First-principles data

Crystal  Symmetry  Case  Method  Remark  Result
F1 Pr1 S1  P4/nmm  holes in the valence band  r2SCAN+SOC  -  maximum S²σ/τ at 300 K for abs(S) ≥ 100 μV/K 9.5 ×10¹⁰ W/(m K² s)
gallium(II) sulfide (GaS)  C2/m  at 600 K  r2SCAN+rVV10  -  median MFP of heat-carrying phonons 26 nm; median vg (heat carriers) 2.1 km/s; median τph (heat carriers) 11 ps
AuSeO3  P-1  electrons  HSE06+SOC  -  Seebeck coefficient at 900 K and a carrier concentration of 1e+18 cm⁻³ -787 μV K⁻¹; Seebeck coefficient at 900 K and a carrier concentration of 1e+19 cm⁻³ -589 μV K⁻¹; Seebeck coefficient at 900 K and a carrier concentration of 1e+20 cm⁻³ -390 μV K⁻¹; Seebeck coefficient at 900 K and a carrier concentration of 1e+21 cm⁻³ -192 μV K⁻¹
PbZrO4 (lead zirconium oxide)  I41/a  conduction-band electrons  r2SCAN+SOC  -  highest power factor normalised by the relaxation time at 300 K 2.6 ×10¹⁰ W/(m K² s); highest power factor normalised by the relaxation time at 600 K 8.1 ×10¹⁰ W/(m K² s); highest power factor normalised by the relaxation time at 900 K 19 ×10¹⁰ W/(m K² s)
arsenopyrite-type iridium pernitride  -  -  r2SCAN meta-GGA  -  √⟨u²⟩ per Cartesian component for Ir at 0 K 0.022 Å; √⟨u²⟩ per Cartesian component for N at 0 K 0.044 Å
CuScTe2 (copper scandium telluride)  C2/m  -  HSE06+SOC  -  intrinsic S at 300 K 291 μV K⁻¹; intrinsic S at 600 K 150 μV K⁻¹; intrinsic S at 900 K 106 μV K⁻¹
cryolite-type sodium hexafluoromanganate(III)  -  -  r2SCAN+U and HSE06  -  static dielectric constant κ 6.6
BiGaTe (bismuth gallium telluride)  Pm  -  r2SCAN+rVV10 and r2SCAN  signs depend on the cell's orientation  piezoelectric strain constant d11 -3.0 pC/N; piezoelectric strain constant d12 2.9 pC/N; piezoelectric strain constant d13 0.6 pC/N; piezoelectric strain constant d15 17.4 pC/N; piezoelectric strain constant d24 20.1 pC/N; piezoelectric strain constant d26 6.1 pC/N
Sr2GdBiO6  P21/c  at 600 K  r2SCAN meta-GGA  -  κL along a 1.8 W m-1 K-1; κL,b 1.7 W m-1 K-1; phonon thermal conductivity parallel to c 1.7 W m-1 K-1
As2 Ni4 Sb2 Zr3  I-42m  conduction-band electrons  r2SCAN+SOC  The undoped crystal's own electrons and holes change the coefficient by 10 μV/K or more up to 10¹⁸ per cm³ at 600 K and up to 10¹⁹ at 900 K, and the second set's often at heavier doping and lower temperature too. Those values hang on the gap, and on giving electrons and holes the same relaxation time. r2SCAN usually makes a gap too narrow. HSE06 gives these bands a gap of 0.75 eV  maximum S²σ/τ at 300 K for abs(S) ≥ 100 μV/K 13 ×10¹⁰ W/(m K² s)
HfTi2Pt4Sb4  I-42m  at 300 K  r2SCAN meta-GGA  -  third- to second-order force ratio F3/F2 in percent at classical thermal displacements 15; four-phonon percentage of the total scattering rate of heat-carrying phonons 3; Wigner coherence term as a percentage of total κL 1
Ta3B4 (tantalum boride)  Immm  -  PBEsol+SOC  -  superconducting pairing gap 0.029 meV; London penetration depth λL 40 nm; coherence length 3800 nm; renormalized Sommerfeld coefficient γ0(1 + λep) 5.8 mJ/(K² mol of formula units); spin-summed Fermi-level DOS 0.26 per eV per atom; intraband plasma frequency Ωp 5.7 eV